Computed values

With DFT (r2SCAN), we obtain for YScNi2Ga2 (space group P-3m1) a resistivity times mean free path along worst axis of 13.3 ×10⁻¹⁶ Ω m².
Calculations on C6H11NO3S (space group C2, No. 5) with r²SCAN+rVV10 yield a formation energy of -0.39 eV/atom.